crystal & space group & method & Drude plasma energy ħΩ_p [eV] & root mean square (RMS) electron velocity on the Fermi surface [×10⁵ m/s] & interconnect figure of merit ρλ [×10⁻¹⁶ Ω m²] & minimum plasma frequency [eV] & ω$_{p}$,max [eV] & resistivity–mean free path product along the best axis [×10⁻¹⁶ Ω m²] \\
\hline
Ti12PtAl3 & P4/mmm & DFT-r2SCAN & 1.86 & 1.42 & 22.5 & 1.60 & 1.97 & 19.7 \\
UIr$_{3}$B$_{2}$ & P6/mmm, No. 191 & DFT-r2SCAN & 3.85 & 4.73 & 17.7 & 2.25 & 5.87 & 7.80 \\